Simulation summary

[r2SCAN] SrEuSi (Pnma, no. 62): net magnetic moment = 0.00 μB/atom
[r2SCAN+U] LiNiO2 (P21/c): net magnetic moment = 0.00 μB/atom
[r2SCAN+rVV10] C10H11FeN4O3S (P-1, no. 2): net magnetic moment = 0.00 μB/atom
[r2SCAN] K2LiTiP2 (Ibam, no. 72): net magnetic moment = 0.00 μB/atom
[r2SCAN] Sc8Ti (I4/mmm, no. 139): net magnetic moment = 0.16 μB/atom
[r2SCAN+U] orthorhombic Li3FeF6: net magnetic moment = 0.50 μB/atom
[r2SCAN] Hf2CoAl3 (P63/mmc, no. 194): net magnetic moment = 0.28 μB/atom
[r2SCAN] Sc6RhAs2 (P-62m, no. 189): net magnetic moment = 0.42 μB/atom
[r2SCAN] Sr6InGe2 (Immm, no. 71): net magnetic moment = 0.00 μB/atom
[r2SCAN] LaNbMnGe2 (I-4m2, no. 119): net magnetic moment = 0.55 μB/atom
[r2SCAN] NaCoPu2O8 (Cmmm, no. 65): net magnetic moment = 0.00 μB/atom
[r2SCAN+U] Cs2Cu(SeO4)2 (P-1): net magnetic moment = 0.00 μB/atom
[r2SCAN+rVV10] LiCa2PaTe4 (P2/m, no. 10): net magnetic moment = 0.00 μB/atom
[r2SCAN] Ti6IrCu (I4/mmm): net magnetic moment = 0.00 μB/atom
[r2SCAN+U] Rb2NpCl8 (C2/m, no. 12): net magnetic moment = 0.27 μB/atom
[r2SCAN] La12Fe2In3 (I4/mmm): net magnetic moment = 0.00 μB/atom